Simulation summary

[LC-ωPBE-D3(BJ)/SMD//B3LYP-D4] hydrolytic cleavage of the silicon–oxygen bond of the SiO2 model compound Si(OH)3-OSiF3 by H2O in an aqueous medium, 3 further explicit waters, in pure water, associative path (remark: this method missed its lab check): reactant-complex free energy at 25 °C, referenced to the free reactants = 7.5 kJ/mol, ΔG_TS1 relative to the sum of the isolated reactants (Si–O bond making, T = 25 °C) = 44.5 kJ/mol, ΔG(INT1, adduct) at 25 °C relative to separated reactants = 30.2 kJ/mol, Gibbs free energy change from the separated reactants to the second intermediate, an adduct, at 25 °C = 52.4 kJ/mol, Gibbs energy ΔG of the Si–O bond-breaking transition state TS3 at 25 °C referenced to infinitely separated reactants = 76.5 kJ/mol, free energy of the product complex with respect to the isolated reactants at 25 °C = 23.4 kJ/mol
[PBE0-D3(BJ)/SMD//B3LYP-D4] aqueous cleavage of the Si-Si bond of Si(OSiH3)(SiH3)(OH)-SiH3 (a cluster model of silicon with oxygen) by F⁻, 3 further explicit waters, etchant at 1 mol/L, associative path (remark: this method missed its lab check): reactant-complex free energy at 25 °C, referenced to the free reactants = 16.4 kJ/mol, ΔG_TS1 relative to the sum of the isolated reactants (Si–F bond making, T = 25 °C) = 52.3 kJ/mol, ΔG of the adduct intermediate with respect to the separate reactants at 25 °C = 31.6 kJ/mol, ΔG‡ measured from the separated reactants at 25 °C (TS2: Si–Si scission and H transfer) = 49.7 kJ/mol, free energy of the product complex with respect to the isolated reactants at 25 °C = -65.2 kJ/mol
[LC-ωPBE-D3(BJ)/SMD//B3LYP-D4] aqueous cleavage of the Si-Si bond of SiH(OSiH3)2-SiH3 (a cluster model of silicon's native oxide) by HF, 3 further explicit waters, etchant at 1 mol/L, associative path (remark: this method missed its lab check): reactant-complex free energy at 25 °C, referenced to the free reactants = 36.6 kJ/mol, relative Gibbs free energy of TS1 (Si-F bond forming and 2 H transfers, 25 °C, separated reactants set to zero) = 50.3 kJ/mol, ΔG(INT1, adduct) at 25 °C relative to separated reactants = 49.2 kJ/mol, Gibbs free energy ΔG at 25 °C of the second transition state, in which the Si–Si bond breaks, referenced to infinitely separated reactants = 100.6 kJ/mol, Gibbs energy of the 2nd intermediate with respect to the infinitely separated reactants at 25 °C (bond ruptured, new group attached to the centre) = 81.2 kJ/mol, free energy of the product complex with respect to the isolated reactants at 25 °C = -92.2 kJ/mol
[PBE0-D3(BJ)/SMD//B3LYP-D4] aqueous cleavage of the P-O bond of PO(OH)2-OPO(OH)2 (a cluster model of phosphosilicate glass) by water (helped by H3PO4), 3 further explicit waters, etchant at 1 mol/L, direct path with no adduct (remark: this method missed its lab check): reactant-complex free energy at 25 °C, referenced to the free reactants = -55.5 kJ/mol, Gibbs free energy of the transition state (P–O formation, P–O cleavage and 2 H transfers) relative to the separated reactants at 25 °C = 69.0 kJ/mol, free energy of the product complex with respect to the isolated reactants at 25 °C = -78.1 kJ/mol